Crystal & Functional & Remark & Result \\
\hline
gas-phase reaction [AlH2Br]2 → 2 AlH2Br & PBE0-D3(BJ) & not checked against measurements & dissociation enthalpy at 298 K 132.3 kJ/mol; reaction entropy at 298 K and 1 bar 151 J/(mol K) \\
the gas-phase reaction [AlMe2(OEt)]2 → 2 AlMe2(OEt) & ωB97M(2)//PBE0-D3(BJ) & not checked against measurements & dissociation enthalpy at 298 K 246.0 kJ/mol \\
gas-phase reaction Rh2Cl2(PF3)4 → 2 RhCl(PF3)2 & RPBE//PBE0-D3(BJ) & not checked against measurements & dissociation enthalpy at 298 K 144.9 kJ/mol \\
gas-phase reaction [AlEtCl2]2 → 2 AlEtCl2 & CCSD(T)//PBE0-D3(BJ) & - & dissociation enthalpy at 298 K 129.8 kJ/mol \\
gas-phase reaction [GaMe2(OH)]2 → 2 GaMe2(OH) & r²SCAN-D4//PBE0-D3(BJ) & not checked against measurements & dissociation enthalpy at 298 K 178.7 kJ/mol \\
gas-phase reaction [CuMe]2 → 2 CuMe & r²SCAN-D4//PBE0-D3(BJ) & not checked against measurements & dissociation enthalpy at 298 K 126.5 kJ/mol \\
gas-phase reaction [HfI4]2 → 2 HfI4 & ωB97M-V//PBE0-D3(BJ) & not checked against measurements & dissociation enthalpy at 298 K 36.2 kJ/mol; Gibbs energy of reaction at 298 K and 1 bar -12 kJ/mol; Gibbs energy of reaction at 500 K and 1 bar -48 kJ/mol; Gibbs energy of reaction at 700 K and 1 bar -85 kJ/mol \\
gas-phase reaction Sc2(N(CH3)2)6 → 2 Sc(N(CH3)2)3 & RPBE//PBE0-D3(BJ) & not checked against measurements & dissociation enthalpy at 298 K 130.6 kJ/mol \\
gas-phase reaction [BCl2(OEt)]2 → 2 BCl2(OEt) & ωB97M-V//PBE0-D3(BJ) & not checked against measurements & dissociation enthalpy at 298 K 46.8 kJ/mol; Gibbs energy of reaction at 298 K and 1 bar -19 kJ/mol; Gibbs energy of reaction at 500 K and 1 bar -64 kJ/mol; Gibbs energy of reaction at 700 K and 1 bar -107 kJ/mol \\
gas-phase reaction [Ti(NH2)4]2 → 2 Ti(NH2)4 & CCSD(T)//PBE0-D3(BJ) & not checked against measurements & dissociation enthalpy at 298 K 128.3 kJ/mol \\
gas-phase reaction [InH]2 → 2 InH & ωB97M(2)//PBE0-D3(BJ) & not checked against measurements & dissociation enthalpy at 298 K 113.0 kJ/mol \\
gas-phase reaction [ZnMe(OiPr)]2 → 2 ZnMe(OiPr) & CCSD(T)//PBE0-D3(BJ) & not checked against measurements & dissociation enthalpy at 298 K 171.4 kJ/mol \\